First-principles data

Compound & Space group & System & Method & Remark & Result \\
\hline
AlCl₃ adsorbed on the Rh (111) facet & - & - & r2SCAN+rVV10//rev-vdW-DF2 & the same calculation in rev-vdW-DF2 missed its lab check on binding energies; some starts fell apart, so it may be short-lived; the slab's lower magnetic state isn't used & G$_{ads}$ (harmonic), 10 Pa, 200 °C -1.29 eV; G$_{ads}$ (harmonic), 10 Pa, 300 °C -1.04 eV; G$_{ads}$ (harmonic), 10 Pa, 400 °C -0.80 eV \\
AlN(0001), with NH2 on three in four of the top Al atoms and NH3 on the rest, carrying the product of N-H* + Ru(EtCp)2 → N-Ru(EtCp)* + EtCpH & - & H2 adsorbed, 1.00 nm² cell & r2SCAN+rVV10 & the polar slab has an unscreened field; the precursor's own reaction is doubtful; the reference surface relaxed to a lower form & dipole moment change per cell upon adsorption (positive end outward = positive) -0.01 e Å; ZPE correction to the adsorption energy 0.05 eV; entropy change on adsorption (harmonic approximation, 250 °C, 1 bar) -65 J/(mol K) \\
IGZO (InGaZnO$_{4}$) & P2/m, No. 10 & vanadium atom occupying a gallium lattice site, Ga and Zn ordered in rows, charge +1, spin 1/2, about Cs symmetry, nucleus: O with 1 V at 1.71 Å and 2 Zn at 2.05 Å, 1.71 Å from the atom with the most spin & r2SCAN on HSE06 geometries & in a test radical the isotropic part was over 25% off the all-electron value & a$_{iso}$(¹⁷O) 9.76 MHz; ¹⁷O anisotropic hfi parameter (A∥ − a)/2 1.92 MHz \\
wurtzite AlN with Sr on 4.17% of the cation sites and Zr on 4.17% of the cation sites & - & stress-free, one quasi-random Al44Sr2Zr2N48 cell & DFT (LDA) & not checked against measurements & cell parameter a 3.146 angstrom; cell parameter c 4.989 angstrom \\
CH3NC(CH3)NCH2 adsorbed on Co/Si-terminated CoSi(100) & - & - & rev-vdW-DF2 & this method missed its lab check on binding energies & G$_{ads}$ (harmonic), 10 Pa, 200 °C -1.59 eV; G$_{ads}$ (harmonic), 10 Pa, 300 °C -1.28 eV; G$_{ads}$ (harmonic), 10 Pa, 400 °C -0.98 eV \\
appearance of H⁺ from gaseous MoH$_{2}$Cl$_{2}$ under electron impact (co-products: MoHCl$_{2}$ + 2 e⁻) & - & - & ωB97M-V//ωB97X-D3(BJ) & not checked against measurements & thermodynamic threshold (T = 0 K) 15.92 eV \\
atomic Br adsorbed on bare α-Al2O3(0001) & - & coverage 0.73 per nm² & r2SCAN+rVV10 & - & length of the shortest adsorbate-to-surface Br-Al bond 2.31 angstrom \\
NbNiSi & Pnma, No. 62 & r2SCAN-optimized geometry with lattice parameters b < a < c & r2SCAN + SOC & - & a-axis ρ₀λ figure of merit in the constant-mean-free-path approximation 13.7 ×10⁻¹⁶ Ω m²; ρ₀λ product along b (constant mean free path approximation) 25.1 ×10⁻¹⁶ Ω m²; ρ₀λ product along c (constant mean free path approximation) 19.1 ×10⁻¹⁶ Ω m²; ρλ product (constant mean free path, from the direction-averaged conductivity) 18.2 ×10⁻¹⁶ Ω m² \\
Ti$_{2}$AlC & P6$_{3}$/mmc, No. 194 & vacancy-mediated migration of molybdenum, substituting for Al, as a complex with a vacant Al site & DFT-r2SCAN & this method missed its lab check; an upper bound; diffusion in real samples may be far faster & diffusion activation energy at the equilibrium vacancy concentration, bulk Al reference 3.83 eV \\
β-Si3N4(0001) with 6.0 NH2 and 6.0 NH per nm² & - & etch step (*N)2(*NH)Si(NH2) + SF4(g) → (*N)2(*NH)SiF + SF3(NH2)(g) (SF4 replacing NH2), 1.50 nm² cell & ωB97M-V//r2SCAN+rVV10 with a CCSD(T) cluster correction & r2SCAN+rVV10 missed its lab check on barriers & energy barrier from the adsorbed state 1.43 eV; ΔE$_{TS}$ (relative to the separated reactants) 1.04 eV; barrier for the reverse step, starting from the adsorbed products 3.24 eV \\
amorphous In-Ga-Zn-O (In:Ga:Zn = 3:1:2) & - & O atom (bonded to 2 In, 1 Ga and 1 Zn; 2.76 Å from the defect) at interstitial H (charge -1; as a hydroxyl; nearest metals Zn at 2.5 Å, Ga at 2.9 Å, In at 2.9 Å, Ga at 2.9 Å and In at 3.0 Å) & DFT-r2SCAN & not checked against measurements; a learned potential made the glass; it may ionize in a larger cell; metals trap two of the electrons, and in HSE06 such forms are almost never as stable as charge +1; without the cell's charged background, about 0.2 eV higher per unit of positive charge; with the core hole its sign may differ & O 1s binding energy shift without final-state effects, relative to the O average in the defect-free film 0.43 eV; ΔE$_{B}$(O 1s, initial state) with respect to the same site in the defect-free cell 0.32 eV \\
an isolated pair of neutral Na and Pb atoms & - & lowest electronic state found, relative to the separate atoms & scalar-relativistic r2SCAN & not checked against measurements; lacks spin-orbit coupling, which matters here & interaction energy ΔE$_{int}$ at 0.9 Å 186.8 eV; interaction energy ΔE$_{int}$ at 1 Å 120.8 eV; interaction energy ΔE$_{int}$ at 1.1 Å 77.76 eV; interaction energy ΔE$_{int}$ at 1.2 Å 50.69 eV; interaction energy ΔE$_{int}$ at 1.3 Å 33.57 eV; interaction energy ΔE$_{int}$ at 1.4 Å 22.57 eV \\
monoclinic gallium oxide & - & Cr$_{\mathrm{Ga}}$ center, charge +2, spin 1/2, on the Ga site with 4 O at a mean 1.84 Å, about Cs symmetry, nucleus: O with 1 Cr at 1.71 Å and 2 Ga at 1.92 to 2.13 Å, 1.71 Å from the atom with the most spin, mean of 2 alike & r2SCAN on HSE06 geometries & the sign means little, as η is near 1 & nuclear quadrupole coupling constant of ¹⁷O 2.98 MHz \\
amorphous In-Ga-Zn oxide (In:Ga:Zn = 4:1:1) & - & In atom (bonded to 6 O; 2.74 Å from the defect) at interstitial H (charge +1; as a hydroxyl; nearest metals Zn at 2.2 Å, Zn at 2.3 Å, In at 2.7 Å, In at 2.7 Å and In at 2.8 Å) & LAK on r2SCAN geometries & such values missed their lab check, which had only other elements; a learned potential made the glass; includes a lasting rearrangement of the glass & ¹¹⁵In quadrupolar coupling constant C_Q -197 MHz \\
the reaction chain-C6* → 2 CCC* on Al/Rh-terminated RhAl(110) & - & chain-C6: a chain of bare carbon atoms & harmonic transition-state theory on RPBE//rev-vdW-DF2 & a much lower path may exist & log10(k$_{f}$/s⁻¹) at 200 °C -13.2; log10(k$_{f}$/s⁻¹) at 300 °C -8.9; log10(k$_{f}$/s⁻¹) at 400 °C -5.8; log10 of the site-normalized backward rate constant in s⁻¹ at unit coverages, 300 °C 8.7 \\
dried non-crystalline SiO$_{2}$ with strained, surface-exposed Si and free OH at an areal density of 1.4 nm⁻² & - & C atom (bonded to 2 O and C) of intact adsorbed acetic acid, surface concentration Γ = 0.69 nm⁻² & r2SCAN ΔSCF on r2SCAN+rVV10 geometries & its lab check passed, but had no case like this; one small patch, and a learned potential made the glass; the surface is metastable, as it has a lower form; at best metastable, as a reacted form is lower; less sure, as electrons probably drifted into a level that the hole pulls down & C 1s core ionization energy (relative to the vacuum level of the surface with no adsorbate, calibrated using one experimental peak) 296.24 eV \\
bare (111)-oriented iridium surface & - & S atom (in F3S; bonded to 3 F, and to 3 Ir of the surface) of reacted SF4 (split into F3S (on Ir) and F (on Ir)), surface concentration Γ = 0.98 nm⁻² & RPBE ΔSCF on r2SCAN+rVV10 geometries & its lab check passed, but had no case like this; other products may be lower & binding energy E$_{b}$ of the sulfur 2p3/2 level with respect to the Fermi energy after calibration to one experimental line 166.05 eV \\
O-deficient site (V_O) with added H close to the a-HfO$_{2}$/a-In$_{3}$GaZn$_{2}$O$_{8}$ interface & - & 1.2 Å into the a-In$_{3}$GaZn$_{2}$O$_{8}$ from interface 1 & DFT-r2SCAN & one site in one model; the glass itself may hold the carrier; the passivant doesn't stay bonded at the defect; the same calculation in HSE06 missed its lab check & thermodynamic transition level ε(+2/+1) relative to the valence band maximum of amorphous In$_{3}$GaZn$_{2}$O$_{8}$ 0.56 eV \\
clean (100) surface of TiN & - & C atom (bonded to H, O and 2 C) of intact adsorbed iPrOH, surface concentration Γ = 0.86 nm⁻² & r2SCAN ΔSCF on r2SCAN+rVV10 geometries & not checked against measurements; the hole is probably overscreened in this small cell & core-level C 1s binding-energy shift (relative to C bonded to H, O and 2 C in gaseous iPrOH, after adding the adsorbate-free surface's work function) -1.46 eV; final-state (screening) part of the C 1s shift (relative to C bonded to H, O and 2 C in gaseous iPrOH, after adding the adsorbate-free surface's work function) -2.06 eV \\
first intermediate species in the splitting of the Si–O linkage of SiF$_{3}$–OSiH$_{3}$ (a molecular cluster model of SiO$_{2}$) by HF attack in water & - & 3 further explicit waters, etchant at 1 mol/L, associative path; at this point: adduct & B3LYP-D4/C-PCM & - & d(Si–O) for the bond to the leaving group 1.663 angstrom \\
second transition state in the aqueous cleavage of the Si-C bond of SiF3-CH3 (a cluster model of a low-k organosilicate) by OH⁻ & - & 6 further explicit waters, etchant at 1 mol/L, associative path; at this point: Si-O forms, Si-C breaks and H transfer & B3LYP-D4/C-PCM & - & d(Si–C) for the bond to the leaving group 2.179 angstrom; imaginary frequency (absolute value) 1486 cm^-1; silicon–oxygen separation along the forming bond 1.873 angstrom; ∠(forming bond, bond to LG) 78 ° \\
amorphous In-Ga-Zn-O (In:Ga:Zn = 5:1:3) & - & O atom (bonded to 2 In and 2 Zn; 3.03 Å from the defect) at an O vacancy holding one H (charge +1; as H on metal; the missing O was bonded to 3 In and 1 Zn; nearest metals Zn at 1.8 Å, In at 2.2 Å, In at 2.3 Å, In at 2.5 Å and In at 3.6 Å) & HSE06 on r2SCAN geometries & such values missed their lab check; a learned potential made the glass; the sign means little, as η is near 1 & ¹⁷O quadrupole coupling C_Q (eQV_zz/h) -2.35 MHz \\
amorphous In-Ga-Zn oxide (In:Ga:Zn = 1:3:2) & - & Ga atom (bonded to 5 O at 1.87 to 2.09 Å), defect-free, quenched sample 4 & LAK on r2SCAN geometries & such values missed their lab check; a learned potential made the glass & ⁷¹Ga quadrupolar coupling constant C_Q -13.0 MHz \\
the transition state of the gas-phase silylation CuCl + SiH4 → Cu(SiH3) + HCl & - & singlet path & ωB97X-D3(BJ) & - & breaking Cu–Cl bond length 2.27 angstrom; Mayer bond index of the breaking Cu···Cl bond 0.61; breaking H–Si bond length 2.14 angstrom; Mayer bond index of the breaking H···Si bond 0.22; interatomic distance R(Cu-Si) of the incipient bond 2.32 angstrom; MBO(Cu···Si) for the bond being formed 0.79 \\
a 5-atom Cu cluster on W(110) & - & unreacted with the surface & DFT-PBEsol & the same calculation in r2SCAN+rVV10 missed its lab check & energy of the heaped or upright form less the flat-lying form 0.98 eV \\
perovskite CaTiO3 with 6 Hf for Ti in 8 formula units & - & one quasi-random cell, stress-free, space group P1, pseudocubic axes a ≤ b ≤ c & PBEsol on r2SCAN+rVV10 geometries & not checked against measurements & mean Z*$_{aa}$(Ca) 2.37 e; average Born effective charge of Ca along the b axis 2.44 e; mean calcium Born dynamical charge along c 2.47 e; mean Z*$_{aa}$(Hf) 5.77 e; average Born effective charge of Hf along the b axis 5.85 e; mean hafnium Born dynamical charge along c 5.64 e \\
*CHCHCCHCHC → *CCHCHCCHC + *H over Ni(111) & - & - & optB88-vdW//rev-vdW-DF2 & not checked against measurements & Δ$_{r}$E for separately adsorbed species -0.01 eV \\
individual Au adatom on the (2×1) reconstruction of Si(100) with all dimer atoms singly H-terminated & - & - & r2SCAN+rVV10 & this method missed its lab check on barriers & lowest hopping diffusion barrier 0.909 eV \\
gas-phase reaction SiMe3(CH2SiMe3) → SiMe3 + CH2SiMe3 & - & - & ωB97M(2)//PBE0-D3(BJ) & - & BDE_298 391.6 kJ mol⁻¹ \\
free pair of neutral vanadium and tungsten atoms & - & lowest-energy state found, with respect to the isolated atoms & scalar-relativistic MP2 & not checked against measurements; lacks spin-orbit coupling, which matters here; less sure, as one determinant describes the pair poorly & interaction energy ΔE$_{int}$ at 2 Å -1.939 eV \\
gas-phase protolysis WH2Cp2 + HCOOH → WH(HCOO)Cp2 + H2 & - & - & transition-state theory with Eckart tunneling on PBE0-D3(BJ)//ωB97X-D3(BJ) & the same calculation in ωB97M-V missed its lab check on rates & base-10 logarithm of the limiting high-pressure rate constant k$_{∞}$ in cm³ molecule⁻¹ s⁻¹ at 100 °C -35.3; base-10 logarithm of the limiting high-pressure rate constant k$_{∞}$ in cm³ molecule⁻¹ s⁻¹ at 200 °C -30.8; base-10 logarithm of the limiting high-pressure rate constant k$_{∞}$ in cm³ molecule⁻¹ s⁻¹ at 300 °C -27.8; base-10 logarithm of the limiting high-pressure rate constant k$_{∞}$ in cm³ molecule⁻¹ s⁻¹ at 400 °C -25.6 \\
amorphous TiO2 with 4.1 OH per nm² & - & MoCl5 adsorbed on a full inhibitor layer of acetic acid (bound by AcOH + OH* → C2H3O2* + H2O; 4.1 per nm²), less one molecule per cell,, 1.46 nm² cell & transition-state theory on r2SCAN+rVV10 & not checked against measurements; one patch of a glass that a learned potential made; with estimated vibrations & Arrhenius E$_{des}$ for intact molecular desorption at 400 °C 1.13 eV; log10 of the pre-exponential for desorption of the adsorbed molecule without reaction, in s⁻¹, at 400 °C 18.6; log10[k$_{des}$,mol (s⁻¹)] at 250 °C 7.6; log10[k$_{des}$,mol (s⁻¹)] at 400 °C 10.1; log10[k$_{des}$,mol (s⁻¹)] at 550 °C 11.6 \\